The reaction Hf-O + NH3 → Hf-NH2 + H-O of one molecule with one Hf-O bond in amorphous HfSiO4 network (at one 2.16 Å bond picked as typical, with the attacked Hf bonded to 7 O, and the leaving O to 3 Hf at angles of 90° and 147° to the bond) was studied in transition-state theory on r2SCAN+rVV10 (remark: not checked against measurements; a learned potential made the glass; other bonds change too; may be several orders of magnitude too high; the search is unsure in glasses with a metal; the attacked bond doesn't fully break; no tunnelling or back reaction), where its log10 per-bond rate (s⁻¹, equilibrated with 1 bar of gas, 25 °C) equals -21.5.
CHNH2(ads) → NH2(ads) + CH(ads) on Mo(111) was studied in RPBE//rev-vdW-DF2, where its forward barrier Ea,fwd, referenced to the adsorbed reactant equals 0.55 eV.
Within PBE0-D3(BJ), gaseous Y(Me-amd)3 (Me-amd: N,N'-dimethylacetamidinato) is found to have a dipole moment μ of 0.02 D, an E(HOMO) of -5.34 eV, a calculated frontier orbital energy gap of 5.02 eV, a zero-point vibrational energy (ZPVE) of 1027.3 kJ mol⁻¹, a S° at T = 298 K of 767 J/(mol K) and a harmonic wavenumber of the strongest infrared band of 1602 1/cm.
The P_i defect in Rh [Fm-3m] (most stable site, P next to 6 Rh, P taken from P2 gas) was studied in DFT-r2SCAN (remark: not checked against measurements), where its E_sol (no ZPE) equals -0.24 eV and its zero-point-corrected energy of solution ΔE_sol equals -0.18 eV.
An O atom (bonded to 1 Ga and 3 Zn; 2.88 Å from the defect) at an O vacancy holding two H (charge 0; as two H on metals; the missing O was bonded to 2 In and 2 Zn; nearest metals Zn at 2.1 Å, In at 2.2 Å, Zn at 2.6 Å, In at 3.2 Å and Ga at 3.4 Å) in amorphous InGaZnO4 with a low mass density of 5.24 g cm⁻³ was studied in DFT-r2SCAN (remark: such values missed their lab check; a learned potential made the glass; includes a lasting rearrangement of the glass), where its ¹⁷O quadrupolar coupling constant C_Q equals -3.03 MHz and its EFG tensor asymmetry equals 0.57.
the CHCHCHCHC_ads → CHCHCHCH_ads + C_ads step on Si-terminated TiSi2(111) with the C54 structure was studied in rev-vdW-DF2 (remark: not checked against measurements; the surface itself rearranges), where its ΔE_rxn (species adsorbed separately) equals 0.09 eV.
A surface Al atom (bonded to 6 Ni and 4 Al, and to W of the adsorbate; 0.1 Å above the adsorbate-free surface's top heavy atom) beside reacted W(CO)6 (split into C5O5W (on Al and Ni) and CO (on Ni)) on clean (110) surface of NiAl (coverage 1.08 per nm²) was studied in r2SCAN ΔSCF on r2SCAN+rVV10 geometries (remark: its lab check passed, but had no case like this; its calibration, in a metal, may not carry over; other products may be lower), where its Al 2p3/2 core-electron binding energy (CEBE) from EF on a scale anchored to one measured line equals 72.38 eV.
Within r2SCAN with HSE06 band edges, the Se_O defect in cassiterite (SnO2) (remark: such peaks were too low in GaN) is found to have a photoluminescence peak energy for radiative recombination of a valence-band hole with the defect in charge state 0 of 0.87 eV.
layered hexagonal phase of AlN with a scandium cation fraction of 25%, constrained to stay flat (clamped to the wurtzite phase's (0001) plane at +3% biaxial strain, one quasi-random Al36Sc12N48 cell) was studied in DFT-r2SCAN (remark: not checked against measurements), where its cell parameter a equals 3.320 Å and its c-axis lattice constant equals 4.346 Å.
Within DD-RSH-CAM, Ta on Si's site in Si2ON2 [Cmc21] (remark: spin-orbit coupling matters here, and is left out; less sure for a partly filled d or f shell; a charge may not be stable; the host's gap may be too wide; this method missed its lab check) is found to have an acceptor ionization energy (0/-1) of 6.25 eV, an E_CBM - E(0/-1) of 1.86 eV, an E(-1/-2) - E_VBM of 6.45 eV and an E_CBM - E(-1/-2) of 1.66 eV.
S bound to the Al vacancy in Ti-Al compound TiAl [P4/mmm] (S next to 8 Ti and 4 Al) was studied in DFT-r2SCAN (remark: run without spin, though r2SCAN would give the crystal moments), where its shortest S-Ti interatomic distance equals 2.77 Å, its shortest S-Al interatomic distance equals 2.94 Å and its S–vacancy distance (vacancy on the nearest ideal Al site) equals 0.00 Å.
a shorted capacitor of wurtzite GaN (0001) between Re(0001) electrodes (8 cation planes thick, hcp Re strained to fit the film, abrupt single-domain model, at the interface that the polarization points toward) was studied in r2SCAN+rVV10 (remark: not checked against measurements; the film reconstructed here), where its number of contacts per unit area between film Ga and electrode Re atoms equals 22.8 per nm², its minimum d(Ga–Re) across the interface (film Ga, electrode Re) equals 2.67 Å and its mean interfacial bond length between film Ga and electrode Re equals 2.84 Å.
An S atom (bonded to 2 C) of gaseous diethyl sulfide (Et2S) (isolated molecule) was studied in r2SCAN on r2SCAN+rVV10 geometries, where its S Bader charge (ground state) equals -0.04 e and its net Bader charge of the core-ionized sulfur atom, core-hole charge included equals 0.03 e.
The reaction MoCl3* → MoCl2* + Cl* (further dissociation; following MoCl5 → MoCl4* + Cl* and then MoCl4* → MoCl3* + Cl*; the grafted Mo is bonded to four Cu of the surface) on bare Cu(111) (0.88 nm² cell) was studied in r2SCAN+rVV10, where its ΔE_ZPE of activation equals 0.00 eV and its ZPE correction to the reaction energy equals 0.00 eV.
Within r2SCAN+rVV10, single Sr atom on freestanding pristine monolayer 1T-TiS2 (remark: not checked against measurements) is found to have a trans-sheet penetration energy barrier measured from the as-landed position of 5.24 eV.
Within harmonic transition-state theory on RPBE//rev-vdW-DF2, SiH(CH3)2(ads) → SiHCH3(ads) + CH3(ads) on Ru(0001) is found to have a log10 kf(200 °C) in s⁻¹ of 8.0, a log10 kf(300 °C) in s⁻¹ of 8.8 and a log10 kf(400 °C) in s⁻¹ of 9.4.